{"compound": "ligand-exchange equilibrium [Pt(OH)4(H2O)2] + C3H4N2 ⇌ [Pt(C3H4N2)(OH)4(H2O)] + H2O in water", "system": "ligand, in any protonation state: imidazole", "method": "r2SCAN-D4/SMD//B3LYP-D4 with no outer waters", "remark": "not checked against measurements, and ωB97M-V/SMD's mean absolute error on binding constants is 9.3 log units", "log_10 K (25 °C)": 11.5}
{"compound": "reaction of [TaO(OH)4(H2O)]⁻ with C6H5NO2 in water to give [TaO(C6H4NO2)(OH)3]⁻ and 2 H2O", "system": "ligand, in any protonation state: picolinate", "method": "DLPNO-CCSD(T)/CBS//B3LYP-D4 plus ωB97M-V/SMD solvation with no outer waters", "remark": "not checked against measurements, and ωB97M-V/SMD's mean absolute error on binding constants is 9.3 log units", "log_10 K (25 °C)": 10.3}
{"compound": "aqueous complex formation ([Zr(OH)2(H2O)6]^2+ + C9H7NO = [Zr(C9H6NO)(OH)(H2O)4]^2+ + 3 H2O)", "system": "ligand, in any protonation state: 8-hydroxyquinolinate", "method": "LC-ωPBE-D3(BJ)/SMD//B3LYP-D4 with no outer waters", "remark": "not checked against measurements, and ωB97M-V/SMD's mean absolute error on binding constants is 9.3 log units", "log_10 K (25 °C)": 9.8}
{"compound": "aqueous-phase conversion of [Ge(C2O4)2(OH)2]²⁻ to [Ge(C2O4)3]²⁻ with uptake of one C2H2O4 and release of 2 H2O", "system": "ligand, in any protonation state: oxalate", "method": "ωB97M-V/C-PCM//B3LYP-D4 with no outer waters", "remark": "not checked against measurements, and ωB97M-V/SMD's mean absolute error on binding constants is 9.3 log units", "log_10 K (25 °C)": 10.6}
{"compound": "ligand-exchange equilibrium [WO2(C2HO4)(C2H2O4)(OH)(H2O)] + C2H2O4 ⇌ [WO2(C2HO4)2(C2H2O4)(H2O)] + H2O in water", "system": "ligand, in any protonation state: oxalate", "method": "ωB97M-V/SMD//B3LYP-D4 with 12 explicit outer waters", "remark": "not checked against measurements, and ωB97M-V/SMD's mean absolute error on binding constants is 2.5 log units; a species may have a lower form", "log_10 K (25 °C)": -1.9, "standard reaction free energy ΔG° at 25 °C [kJ mol⁻¹]": 11.1}
{"compound": "the aqueous equilibrium [TaO(OH)3(H2O)2] + C6H6O3 ⇌ [Ta(C6H5O3)(OH)4] + 2 H2O", "system": "ligand, in any protonation state: maltolate", "method": "DLPNO-CCSD(T)/CBS//B3LYP-D4 plus ωB97M-V/SMD solvation with no outer waters", "remark": "not checked against measurements, and ωB97M-V/SMD's mean absolute error on binding constants is 9.3 log units", "log_10 K (25 °C)": 5.3}
{"compound": "aqueous complex formation ([TiO(H2O)5]^2+ + C2H8O7P2 = [Ti(C2H8O7P2)(OH)2(H2O)2]^2+ + 2 H2O)", "system": "ligand, in any protonation state: 1-hydroxyethane-1,1-diphosphonate", "method": "LC-ωPBE-D3(BJ)/SMD//B3LYP-D4 with no outer waters", "remark": "not checked against measurements, and ωB97M-V/SMD's mean absolute error on binding constants is 9.3 log units", "log_10 K (25 °C)": 2.8}
{"compound": "addition of C6H6O to [WO3(OH)]⁻ in water to give [WO2(C6H5O)(OH)2]⁻", "system": "ligand, in any protonation state: phenolate", "method": "PBE0-D3(BJ)/SMD//B3LYP-D4 with no outer waters", "remark": "not checked against measurements, and ωB97M-V/SMD's mean absolute error on binding constants is 9.3 log units", "log_10 K (25 °C)": -4.4}
{"compound": "binding of C6H5NO2 to [Ge(OH)4] in water to give [Ge(C6H4NO2)(OH)3(H2O)]", "system": "ligand, in any protonation state: picolinate", "method": "DLPNO-CCSD(T)/CBS//B3LYP-D4 plus ωB97M-V/SMD solvation with no outer waters", "remark": "not checked against measurements, and ωB97M-V/SMD's mean absolute error on binding constants is 9.3 log units", "log_10 K (25 °C)": -4.2}
{"compound": "association equilibrium [MoO4]²⁻ + C6H6O ⇄ [MoO3(C6H5O)(OH)]²⁻ in aqueous medium", "system": "ligand, in any protonation state: phenolate", "method": "ωB97M-V/C-PCM//B3LYP-D4 with no outer waters", "remark": "not checked against measurements, and ωB97M-V/SMD's mean absolute error on binding constants is 9.3 log units", "log_10 K (25 °C)": -5.7}
{"compound": "the aqueous equilibrium [WO2(C3H2O4)(OH)(H2O)]⁻ + C3H4O4 ⇌ [WO2(C3H3O4)2(OH)]⁻ + H2O", "system": "ligand, in any protonation state: malonate", "method": "LC-ωPBE-D3(BJ)/SMD//B3LYP-D4 with no outer waters", "remark": "not checked against measurements, and ωB97M-V/SMD's mean absolute error on binding constants is 9.3 log units", "log_10 K (25 °C)": -0.6}
{"compound": "ligand-exchange equilibrium [MoO2(C2O4)(H2O)2] + C2H2O4 ⇌ [MoO2(C2HO4)2(H2O)] + H2O in water", "system": "ligand, in any protonation state: oxalate", "method": "PBE0-D3(BJ)/SMD//B3LYP-D4 with 12 explicit outer waters", "remark": "not checked against measurements, and ωB97M-V/SMD's mean absolute error on binding constants is 2.5 log units", "log_10 K (25 °C)": -5.1}
{"compound": "ligand exchange [RuO(OH)4] + C2H2O4 → [RuO2(C2O4)(H2O)] + 2 H2O in water", "system": "ligand, in any protonation state: oxalate", "method": "ωB97M-V/SMD//B3LYP-D4 with no outer waters", "remark": "not checked against measurements, and ωB97M-V/SMD's mean absolute error on binding constants is 9.3 log units", "log_10 K (25 °C)": -1.2, "standard reaction free energy ΔG° at 25 °C [kJ mol⁻¹]": 6.8}
{"compound": "ligand-exchange equilibrium [Pt(OH)4(H2O)2] + C2H3N3 ⇌ [Pt(C2H3N3)(OH)4(H2O)] + H2O in water", "system": "ligand, in any protonation state: 1,2,4-triazole", "method": "DLPNO-CCSD(T)/CBS//B3LYP-D4 plus ωB97M-V/SMD solvation with no outer waters", "remark": "not checked against measurements, and ωB97M-V/SMD's mean absolute error on binding constants is 9.3 log units", "log_10 K (25 °C)": 8.6}
{"compound": "ligand exchange [Zr(OH)4(H2O)2] + C4H4O4 → [Zr(C4H2O4)(OH)2(H2O)2] + 2 H2O in water", "system": "ligand, in any protonation state: maleate", "method": "ωB97M-V/C-PCM//B3LYP-D4 with no outer waters", "remark": "not checked against measurements, and ωB97M-V/SMD's mean absolute error on binding constants is 9.3 log units", "log_10 K (25 °C)": 7.8}
{"compound": "the aqueous equilibrium [Hf(C5H7O2)(OH)(H2O)4]²⁺ + C5H8O2 ⇌ [Hf(C5H7O2)2(H2O)4]²⁺ + H2O", "system": "ligand, in any protonation state: acetylacetonate", "method": "r2SCAN-D4/SMD//B3LYP-D4 with 12 explicit outer waters", "remark": "not checked against measurements, and ωB97M-V/SMD's mean absolute error on binding constants is 2.5 log units", "log_10 K (25 °C)": 4.9}
{"compound": "ligand exchange [Sb(H2PO4)(OH)2(H2O)2] + H3PO4 → [Sb(H2PO4)2(OH)(H2O)] + 2 H2O in water", "system": "ligand, in any protonation state: phosphate", "method": "LC-ωPBE-D3(BJ)/SMD//B3LYP-D4 with no outer waters", "remark": "not checked against measurements, and ωB97M-V/SMD's mean absolute error on binding constants is 9.3 log units", "log_10 K (25 °C)": 5.8}
{"compound": "exchange equilibrium [TiO(C6H4O2)(OH)2]^2- + C6H6O2 <=> [Ti(C6H4O2)2(OH)2]^2- + H2O in aqueous medium", "system": "ligand, in any protonation state: catecholate", "method": "ωB97M-V/C-PCM//B3LYP-D4 with no outer waters", "remark": "not checked against measurements, and ωB97M-V/SMD's mean absolute error on binding constants is 9.3 log units", "log_10 K (25 °C)": 11.6}
{"compound": "ligand exchange [Ru(OH)4(H2O)2] + C3H4O4 → [RuO(C3H2O4)(H2O)3] + 2 H2O in water", "system": "ligand, in any protonation state: malonate", "method": "ωB97M-V/C-PCM//B3LYP-D4 with no outer waters", "remark": "not checked against measurements, and ωB97M-V/SMD's mean absolute error on binding constants is 9.3 log units", "log_10 K (25 °C)": 9.8}
{"compound": "exchange equilibrium [Ge(OH)6]^2- + C6H5NO2 <=> [Ge(C6H4NO2)(OH)5]^2- + H2O in aqueous medium", "system": "ligand, in any protonation state: picolinate", "method": "LC-ωPBE-D3(BJ)/SMD//B3LYP-D4 with no outer waters", "remark": "not checked against measurements, and ωB97M-V/SMD's mean absolute error on binding constants is 9.3 log units", "log_10 K (25 °C)": 5.6}
{"compound": "ligand-exchange equilibrium [Hf(OH)4(H2O)2] + C5H9NO2 ⇌ [Hf(C5H9NO2)(OH)4(H2O)] + H2O in water", "system": "ligand, in any protonation state: L-prolinate", "method": "r2SCAN-D4/SMD//B3LYP-D4 with no outer waters", "remark": "not checked against measurements, and ωB97M-V/SMD's mean absolute error on binding constants is 9.3 log units", "log_10 K (25 °C)": 3.1}
{"compound": "ligand-exchange equilibrium [ReO3(OH)(H2O)] + C6H8O7 ⇌ [ReO2(C6H6O7)(OH)(H2O)] + H2O in water", "system": "ligand, in any protonation state: citrate", "method": "PBE0-D3(BJ)/SMD//B3LYP-D4 with 12 explicit outer waters", "remark": "not checked against measurements, and ωB97M-V/SMD's mean absolute error on binding constants is 2.5 log units; a species may have a lower form", "log_10 K (25 °C)": -0.2}
{"compound": "addition of C6H6O3 to [MoO3(OH)]⁻ in water to give [MoO3(C6H5O3)(H2O)]⁻", "system": "ligand, in any protonation state: maltolate", "method": "LC-ωPBE-D3(BJ)/SMD//B3LYP-D4 with no outer waters", "remark": "not checked against measurements, and ωB97M-V/SMD's mean absolute error on binding constants is 9.3 log units", "log_10 K (25 °C)": -2.2}
{"compound": "ligand-exchange equilibrium [Zr(OH)4(H2O)2] + C8H6O4 ⇌ [Zr(C8H4O4)(OH)2(H2O)3] + H2O in water", "system": "ligand, in any protonation state: phthalate", "method": "r2SCAN-D4/SMD//B3LYP-D4 with 12 explicit outer waters", "remark": "not checked against measurements, and ωB97M-V/SMD's mean absolute error on binding constants is 2.5 log units", "log_10 K (25 °C)": 7.5}
{"compound": "the aqueous equilibrium [MoO2(C3H2O4)(OH)(H2O)]⁻ + C3H4O4 ⇌ [MoO2(C3H2O4)(C3H3O4)(H2O)]⁻ + H2O", "system": "ligand, in any protonation state: malonate", "method": "LC-ωPBE-D3(BJ)/SMD//B3LYP-D4 with no outer waters", "remark": "not checked against measurements, and ωB97M-V/SMD's mean absolute error on binding constants is 9.3 log units", "log_10 K (25 °C)": -0.4}
{"compound": "the aqueous equilibrium [Hf(OH)4(H2O)2] + C4H6O4 ⇌ [Hf(C4H4O4)(OH)2(H2O)2] + 2 H2O", "system": "ligand, in any protonation state: succinate", "method": "PBE0-D3(BJ)/SMD//B3LYP-D4 with 12 explicit outer waters", "remark": "not checked against measurements, and ωB97M-V/SMD's mean absolute error on binding constants is 2.5 log units", "log_10 K (25 °C)": 7.0}
{"compound": "ligand exchange [Pt(OH)4(H2O)2] + C2H2O4 → [Pt(C2O4)(OH)2(H2O)2] + 2 H2O in water", "system": "ligand, in any protonation state: oxalate", "method": "LC-ωPBE-D3(BJ)/SMD//B3LYP-D4 with no outer waters", "remark": "not checked against measurements, and ωB97M-V/SMD's mean absolute error on binding constants is 9.3 log units", "log_10 K (25 °C)": 14.2}
{"compound": "ligand-exchange equilibrium [TeO(OH)2(H2O)2] + C2H5NO2 ⇌ [TeO(C2H5NO2)(OH)2(H2O)] + H2O in water", "system": "ligand, in any protonation state: glycinate", "method": "r2SCAN-D4/SMD//B3LYP-D4 with 12 explicit outer waters", "remark": "not checked against measurements, and ωB97M-V/SMD's mean absolute error on binding constants is 2.5 log units", "log_10 K (25 °C)": -1.7}
{"compound": "equilibrium in water between reactants [WO2(C2H4NO2)(OH)2]⁻ + C2H5NO2 and products [WO3(C2H4NO2)(C2H5NO2)]⁻ + H2O", "system": "ligand, in any protonation state: glycinate", "method": "ωB97M-V/SMD//B3LYP-D4 with 12 explicit outer waters plus a DLPNO-CCSD(T) correction found without them", "remark": "not checked against measurements, and ωB97M-V/SMD's mean absolute error on binding constants is 2.5 log units", "log_10 K (25 °C)": 0.9}
{"compound": "aqueous reaction of [VO2(C3H4O4)(H2O)3]⁺ with C3H4O4 to form [VO(C3H3O4)(C3H4O4)(OH)]⁺ and 3 H2O", "system": "ligand, in any protonation state: malonate", "method": "LC-ωPBE-D3(BJ)/SMD//B3LYP-D4 with no outer waters", "remark": "not checked against measurements, and ωB97M-V/SMD's mean absolute error on binding constants is 9.3 log units", "log_10 K (25 °C)": -0.4}
{"compound": "binding of NH2OH to [MoO(OH)3(H2O)] in water to give [MoO(NH2OH)(OH)3(H2O)]", "system": "ligand, in any protonation state: hydroxylamine", "method": "r2SCAN-D4/SMD//B3LYP-D4 with 12 explicit outer waters", "remark": "not checked against measurements, and ωB97M-V/SMD's mean absolute error on binding constants is 2.5 log units", "log_10 K (25 °C)": 4.1}
{"compound": "aqueous-phase conversion of [Sn(OH)6]²⁻ to [Sn(C6H5O7)(OH)3]²⁻ with uptake of one C6H8O7 and release of 3 H2O", "system": "ligand, in any protonation state: citrate", "method": "ωB97M-V/SMD//B3LYP-D4 with no outer waters", "remark": "not checked against measurements, and ωB97M-V/SMD's mean absolute error on binding constants is 9.3 log units", "log_10 K (25 °C)": 25.4, "standard reaction free energy ΔG° at 25 °C [kJ mol⁻¹]": -145.1}